Calculated properties

| crystal | space group | system | functional | remark | result |
|---|---|---|---|---|---|
| amorphous SiO2 with 4.1 OH per nm² | - | band of the antisymmetric Si-O stretch of O bonded to two Si (the higher in wavenumber of 2 such; one mode per cell) at the reacting site after the step O-H* + O-SiMe2(NMe2)* → (O)2SiMe2* + HNMe2 (earlier: SiMe2(NMe2)2 binds at O-H and loses NMe2 as HNMe2), 1.5 nm² cell | rev-vdW-DF2 | such values missed their lab check in r2SCAN+rVV10; one small patch, and a learned potential made the glass; the product may have lower forms | ω$_{harm}$ 1007 cm-1 |
| clean Si0.75Ge0.25(001)-2×1 | - | band of the bend of SiH bonded to two Cl and Si (the higher in wavenumber of 2 such; one mode per cell) at the reacting site after the step SiH2Cl2(g) → SiHCl2* + H* (at the two atoms of one dimer (bare Si and bare Si)), lateral cell size 2.4 nm² | PBEsol | the product may have lower forms | ω$_{harm}$ 736 cm-1 |
| 4H-SiC | P63mc | N on C's site next to interstitial H, 4H polytype, charge 0, Cs symmetry, local vibrational mode: the highest of 4 | r2SCAN | - | harmonic vibrational wavenumber 1747 cm-1; wavenumber ν̃ in the harmonic approximation for ²H on the defect's H site 1257 cm-1 |
| β-Si$_3$N$_4$(0001) functionalized with NH$_2$ at 6.0/nm² and NH at 6.0/nm² | - | band of the bend of NH bonded to two Si (the lower in wavenumber of 2 such; one mode per cell) at the reacting site before the step N-H* + SiMe3Cl → N-SiMe2Cl* + CH4, lateral cell size 1.5 nm² | PBEsol | such values missed their lab check in r2SCAN+rVV10; less sure, as it couples to atoms that were held | ω$_{harm}$ 837 cm-1 |
| hydroxylated α-Al$_2$O$_3$(0001) surface with 15.3 bridging OH groups per nm² | - | band of the bend of OH bonded to two Al and Hf (the lower in wavenumber of 2 such; 2 modes per cell) at the reacting site after the step O-HfCl3* + H2O → O-HfCl2(OH)* + HCl (earlier: HfCl4 binds at O-H and loses Cl as HCl), lateral cell size 1.4 nm² | r2SCAN+rVV10 | such values missed their lab check in r2SCAN+rVV10; the product may have lower forms; less sure, as it couples to atoms that were held | ω$_{harm}$ (intensity-weighted mean) 861 cm-1; harmonic freq. (deuterated, H → D) 677 cm-1 |
| Si(100)-(2×1), with one NH2 and one H on each dimer, and every NH2 on the same side of the row | - | band of the twist of NH2 bonded to Hf and Si (one mode per cell) at the reacting site after the step N-H* + HfCl4 → N-HfCl3* + HCl, 1.2 nm² cell | rev-vdW-DF2 | the product may have lower forms | ω$_{harm}$ 960 cm-1 |
| gaseous ZnH(SH)⁺ | - | doublet, cation of: hydrido(sulfanyl)zinc | ωB97X-D3(BJ) | - | harmonic vibrational frequency of mode 1 of 6 (ascending order) 290 cm-1; harmonic vibrational frequency of mode 2 of 6 (ascending order) 336 cm-1; harmonic vibrational frequency of mode 3 of 6 (ascending order) 341 cm-1; harmonic vibrational frequency of mode 4 of 6 (ascending order) 605 cm-1; harmonic vibrational frequency of mode 5 of 6 (ascending order) 2057 cm-1; harmonic vibrational frequency of mode 6 of 6 (ascending order) 2681 cm-1 |
| hydroxylated m-HfO$_2$($\bar{1}$11) with 2.3 terminal and 2.3 bridging OH groups per nm² | - | band of the skeletal bend at C bonded to C and three F (mixed with the skeletal bend at C bonded to C and two O; antisymmetric C-F stretch of CF bonded to C and two F; the 2nd highest in wavenumber of 4 such; one mode per cell) at the reacting site after the step OH* + CF3COOH → O2CCF3* + H2O, lateral cell size 1.3 nm² | r2SCAN+rVV10 | such values missed their lab check in r2SCAN+rVV10; the product may have lower forms | ω$_{harm}$ 618 cm-1; harmonic freq. (deuterated, H → D) 619 cm-1 |